rev-vdW-DF2 run on reaction Mo(N(CH3)2)2N* + H* → Mo(N(CH3)2)N* + HN(CH3)2* on Mo/N-terminated β-Mo2N(001) (remark: the saddle is only one stage's, and another may be higher; DFT didn't follow the whole path) finished: length of the breaking Mo-N bond in the transition state = 2.19 angstrom, N-H bond length in the transition state (forming bond) = 1.35 angstrom, magnitude of the TS imaginary frequency with the slab atoms held fixed = 1088 cm-1, net Bader charge on the adsorbate in the activated complex = -0.68 e, zero-point vibrational energy correction to the forward reaction barrier = 0.03 eV
rev-vdW-DF2 run on reaction Mo(N(CH3)2)2* + H* → Mo(N(CH3)2)* + HN(CH3)2* on Si-terminated tetragonal MoSi2(112) finished: length of the breaking Mo-N bond in the transition state = 2.53 angstrom, N-H bond length in the transition state (forming bond) = 1.37 angstrom, magnitude of the TS imaginary frequency with the slab atoms held fixed = 1082 cm-1, net Bader charge on the adsorbate in the activated complex = -0.84 e, zero-point vibrational energy correction to the forward reaction barrier = -0.04 eV
rev-vdW-DF2 run on reaction Mo((CH3)3CN)(N(CH3)2)2* → Mo((CH3)3CN)(N(CH3)2)* + N(CH3)2* on Mo(110) finished: length of the breaking Mo-N bond in the transition state = 2.35 angstrom, magnitude of the TS imaginary frequency with the slab atoms held fixed = 30 cm-1, net Bader charge on the adsorbate in the activated complex = -1.16 e, zero-point vibrational energy correction to the forward reaction barrier = -0.04 eV
rev-vdW-DF2 run on the reaction Mo((CH3)3CN)2(N(CH3)2)* → Mo((CH3)3CN)2* + N(CH3)2* on Si-terminated Mo3Si(110) finished: length of the breaking Mo-N bond in the transition state = 3.03 angstrom, magnitude of the TS imaginary frequency with the slab atoms held fixed = 53 cm-1, net Bader charge on the adsorbate in the activated complex = -2.07 e, zero-point vibrational energy correction to the forward reaction barrier = -0.04 eV